Calculated properties

r2SCAN meta-GGA run on Zn3GaAl12 [P4/mmm] (remark: metallic, and in good metals electrons carry most of the heat) finished: ratio of bulk to shear moduli (K/G) = 2.54, longitudinal sound velocity vL = 5.88 km s⁻¹, transverse speed of sound = 2.99 km s⁻¹, vm = 3.35 km s⁻¹, Debye temperature TD = 397 K, κph,min = 1.0 W/(m K)
r2SCAN+rVV10 run on orthorhombic Sr2GaSbTe5 [Cmc2_1, #36] finished: ratio of bulk to shear moduli (K/G) = 2.01, longitudinal sound velocity vL = 3.29 km s⁻¹, transverse speed of sound = 1.80 km s⁻¹, vm = 2.01 km s⁻¹, Debye temperature TD = 187 K, κph,min = 0.37 W/(m K)
r2SCAN+rVV10 run on monoclinic LaAgTeSe [P2_1/c, #14] finished: ratio of bulk to shear moduli (K/G) = 2.27, longitudinal sound velocity vL = 3.58 km s⁻¹, transverse speed of sound = 1.89 km s⁻¹, vm = 2.11 km s⁻¹, Debye temperature TD = 211 K, κph,min = 0.46 W/(m K)
r2SCAN+rVV10 run on monoclinic K3Cu3Ta2S8 [C2/c, #15] finished: ratio of bulk to shear moduli (K/G) = 1.89, longitudinal sound velocity vL = 3.01 km s⁻¹, transverse speed of sound = 1.68 km s⁻¹, vm = 1.87 km s⁻¹, Debye temperature TD = 192 K, κph,min = 0.42 W/(m K)
r2SCAN meta-GGA run on tetragonal CaRuP [P4/nmm, #129] (remark: metallic, and in good metals electrons carry most of the heat) finished: ratio of bulk to shear moduli (K/G) = 1.43, longitudinal sound velocity vL = 5.05 km s⁻¹, transverse speed of sound = 3.04 km s⁻¹, vm = 3.36 km s⁻¹, Debye temperature TD = 379 K, κph,min = 0.89 W/(m K)
r2SCAN meta-GGA run on tetragonal BaCa4Cu2N4 [P4/ncc, #130] finished: ratio of bulk to shear moduli (K/G) = 2.12, longitudinal sound velocity vL = 5.49 km s⁻¹, transverse speed of sound = 2.95 km s⁻¹, vm = 3.30 km s⁻¹, Debye temperature TD = 367 K, κph,min = 0.89 W/(m K)
r2SCAN meta-GGA run on monoclinic RbNbO(P2O7) [P2_1/c, #14] finished: ratio of bulk to shear moduli (K/G) = 1.66, longitudinal sound velocity vL = 4.36 km s⁻¹, transverse speed of sound = 2.52 km s⁻¹, vm = 2.80 km s⁻¹, Debye temperature TD = 333 K, κph,min = 0.84 W/(m K)
r2SCAN meta-GGA run on cubic CuMgCr4Se8 [F-43m, #216] (remark: metallic, and in good metals electrons carry most of the heat) finished: ratio of bulk to shear moduli (K/G) = 3.27, longitudinal sound velocity vL = 4.46 km s⁻¹, transverse speed of sound = 2.08 km s⁻¹, vm = 2.34 km s⁻¹, Debye temperature TD = 253 K, κph,min = 0.63 W/(m K)
r2SCAN meta-GGA run on orthorhombic YScIr2Ga4 [Amm2, #38] (remark: metallic, and in good metals electrons carry most of the heat) finished: ratio of bulk to shear moduli (K/G) = 3.09, longitudinal sound velocity vL = 4.25 km s⁻¹, transverse speed of sound = 2.02 km s⁻¹, vm = 2.27 km s⁻¹, Debye temperature TD = 261 K, κph,min = 0.69 W/(m K)
r2SCAN+rVV10 run on epsilon-GaTe [P-6m2, #187] finished: ratio of bulk to shear moduli (K/G) = 1.54, longitudinal sound velocity vL = 3.01 km s⁻¹, transverse speed of sound = 1.78 km s⁻¹, vm = 1.97 km s⁻¹, Debye temperature TD = 188 K, κph,min = 0.38 W/(m K); vs experiment: GaTe (monoclinic, C2/m): Debye temperature = 158 K
r2SCAN meta-GGA run on Ca3GaSn3 [C2/m] (remark: metallic, and in good metals electrons carry most of the heat) finished: ratio of bulk to shear moduli (K/G) = 2.22, longitudinal sound velocity vL = 3.87 km s⁻¹, transverse speed of sound = 2.06 km s⁻¹, vm = 2.30 km s⁻¹, Debye temperature TD = 225 K, κph,min = 0.48 W/(m K)
r2SCAN+U run on MnHPO3 [P21/c] finished: ratio of bulk to shear moduli (K/G) = 2.23, longitudinal sound velocity vL = 5.53 km s⁻¹, transverse speed of sound = 2.93 km s⁻¹, vm = 3.28 km s⁻¹, Debye temperature TD = 428 K, κph,min = 1.2 W/(m K)
r2SCAN meta-GGA run on tetragonal MnPd7As2 [I4/mmm, #139] (remark: metallic, and in good metals electrons carry most of the heat) finished: ratio of bulk to shear moduli (K/G) = 3.31, longitudinal sound velocity vL = 4.69 km s⁻¹, transverse speed of sound = 2.18 km s⁻¹, vm = 2.45 km s⁻¹, Debye temperature TD = 290 K, κph,min = 0.79 W/(m K)
r2SCAN+rVV10 run on triclinic Au2SnF8 [P-1, #2] finished: ratio of bulk to shear moduli (K/G) = 2.34, longitudinal sound velocity vL = 2.78 km s⁻¹, transverse speed of sound = 1.45 km s⁻¹, vm = 1.62 km s⁻¹, Debye temperature TD = 199 K, κph,min = 0.54 W/(m K)
r2SCAN+rVV10 run on orthorhombic KHg(CN)2I [Cmcm, #63] finished: ratio of bulk to shear moduli (K/G) = 2.51, longitudinal sound velocity vL = 2.63 km s⁻¹, transverse speed of sound = 1.34 km s⁻¹, vm = 1.50 km s⁻¹, Debye temperature TD = 155 K, κph,min = 0.36 W/(m K)
r2SCAN meta-GGA run on scheelite-type CaSeO4 finished: ratio of bulk to shear moduli (K/G) = 2.04, longitudinal sound velocity vL = 5.97 km s⁻¹, transverse speed of sound = 3.25 km s⁻¹, vm = 3.62 km s⁻¹, Debye temperature TD = 466 K, κph,min = 1.3 W/(m K)
r2SCAN meta-GGA run on trigonal Y2Pd3PtAl2 [P3m1, #156] (remark: metallic, and in good metals electrons carry most of the heat) finished: ratio of bulk to shear moduli (K/G) = 2.85, longitudinal sound velocity vL = 4.56 km s⁻¹, transverse speed of sound = 2.23 km s⁻¹, vm = 2.50 km s⁻¹, Debye temperature TD = 281 K, κph,min = 0.71 W/(m K)
r2SCAN+rVV10 run on triclinic C20H17N3O3 [P1, #1] finished: ratio of bulk to shear moduli (K/G) = 3.17, longitudinal sound velocity vL = 3.67 km s⁻¹, transverse speed of sound = 1.73 km s⁻¹, vm = 1.95 km s⁻¹, Debye temperature TD = 275 K, κph,min = 0.89 W/(m K)
r2SCAN meta-GGA run on monoclinic Sr3Ga2N4 [C2/c, #15] finished: ratio of bulk to shear moduli (K/G) = 1.78, longitudinal sound velocity vL = 5.64 km s⁻¹, transverse speed of sound = 3.20 km s⁻¹, vm = 3.55 km s⁻¹, Debye temperature TD = 423 K, κph,min = 1.1 W/(m K)
r2SCAN+rVV10 run on monoclinic Ba2GaSiP [P2_1/m, #11] finished: ratio of bulk to shear moduli (K/G) = 2.03, longitudinal sound velocity vL = 3.64 km s⁻¹, transverse speed of sound = 1.98 km s⁻¹, vm = 2.21 km s⁻¹, Debye temperature TD = 208 K, κph,min = 0.42 W/(m K)
r2SCAN meta-GGA run on monoclinic SrCu2(TeO3)2Cl2 [P2_1, #4] finished: ratio of bulk to shear moduli (K/G) = 1.99, longitudinal sound velocity vL = 4.18 km s⁻¹, transverse speed of sound = 2.29 km s⁻¹, vm = 2.56 km s⁻¹, Debye temperature TD = 298 K, κph,min = 0.75 W/(m K)
r2SCAN+rVV10 run on tetragonal Tl2SnTe5 [I4/mcm, #140] finished: ratio of bulk to shear moduli (K/G) = 1.97, longitudinal sound velocity vL = 2.49 km s⁻¹, transverse speed of sound = 1.37 km s⁻¹, vm = 1.52 km s⁻¹, Debye temperature TD = 141 K, κph,min = 0.28 W/(m K); vs experiment: Tl2SnTe5 (phase not stated): Debye temperature = 160 K
r2SCAN meta-GGA run on tetragonal WRu5Si4 [P4/mmm, #123] (remark: metallic, and in good metals electrons carry most of the heat) finished: ratio of bulk to shear moduli (K/G) = 2.33, longitudinal sound velocity vL = 6.66 km s⁻¹, transverse speed of sound = 3.48 km s⁻¹, vm = 3.89 km s⁻¹, Debye temperature TD = 496 K, κph,min = 1.4 W/(m K)
r2SCAN meta-GGA run on La3YZr4O14 [R-3m] finished: ratio of bulk to shear moduli (K/G) = 1.89, longitudinal sound velocity vL = 7.05 km s⁻¹, transverse speed of sound = 3.93 km s⁻¹, vm = 4.38 km s⁻¹, Debye temperature TD = 540 K, κph,min = 1.4 W/(m K)
r2SCAN meta-GGA run on SrMgSn [Pnma] (remark: metallic, and in good metals electrons carry most of the heat) finished: ratio of bulk to shear moduli (K/G) = 1.31, longitudinal sound velocity vL = 4.31 km s⁻¹, transverse speed of sound = 2.65 km s⁻¹, vm = 2.93 km s⁻¹, Debye temperature TD = 281 K, κph,min = 0.56 W/(m K)
r2SCAN meta-GGA run on hexagonal Dy5Ru19P12 [P-62m, #189] (remark: metallic, and in good metals electrons carry most of the heat) finished: ratio of bulk to shear moduli (K/G) = 2.37, longitudinal sound velocity vL = 6.02 km s⁻¹, transverse speed of sound = 3.13 km s⁻¹, vm = 3.50 km s⁻¹, Debye temperature TD = 425 K, κph,min = 1.1 W/(m K)
r2SCAN meta-GGA run on BaInSn3 [Cmcm] (remark: metallic, and in good metals electrons carry most of the heat) finished: ratio of bulk to shear moduli (K/G) = 3.66, longitudinal sound velocity vL = 3.01 km s⁻¹, transverse speed of sound = 1.35 km s⁻¹, vm = 1.52 km s⁻¹, Debye temperature TD = 143 K, κph,min = 0.32 W/(m K)
r2SCAN meta-GGA run on SrYPd2 [P4/mmm] (remark: metallic, and in good metals electrons carry most of the heat) finished: ratio of bulk to shear moduli (K/G) = 2.37, longitudinal sound velocity vL = 3.73 km s⁻¹, transverse speed of sound = 1.94 km s⁻¹, vm = 2.17 km s⁻¹, Debye temperature TD = 225 K, κph,min = 0.52 W/(m K)
r2SCAN meta-GGA run on monoclinic Y2Cr2Si2C [C2/m, #12] (remark: metallic, and in good metals electrons carry most of the heat) finished: ratio of bulk to shear moduli (K/G) = 1.35, longitudinal sound velocity vL = 6.48 km s⁻¹, transverse speed of sound = 3.95 km s⁻¹, vm = 4.37 km s⁻¹, Debye temperature TD = 509 K, κph,min = 1.2 W/(m K)
r2SCAN meta-GGA run on Cu12GeSi3 [P4/mmm] (remark: metallic, and in good metals electrons carry most of the heat) finished: ratio of bulk to shear moduli (K/G) = 2.56, longitudinal sound velocity vL = 5.45 km s⁻¹, transverse speed of sound = 2.76 km s⁻¹, vm = 3.10 km s⁻¹, Debye temperature TD = 405 K, κph,min = 1.2 W/(m K)
r2SCAN meta-GGA run on V3Ni20B6 [Fm-3m] (remark: metallic, and in good metals electrons carry most of the heat) finished: ratio of bulk to shear moduli (K/G) = 2.39, longitudinal sound velocity vL = 6.94 km s⁻¹, transverse speed of sound = 3.59 km s⁻¹, vm = 4.02 km s⁻¹, Debye temperature TD = 564 K, κph,min = 1.7 W/(m K)
r2SCAN+rVV10 run on orthorhombic BaSm2S4 [Pnma, #62] finished: ratio of bulk to shear moduli (K/G) = 1.80, longitudinal sound velocity vL = 4.37 km s⁻¹, transverse speed of sound = 2.47 km s⁻¹, vm = 2.74 km s⁻¹, Debye temperature TD = 274 K, κph,min = 0.58 W/(m K)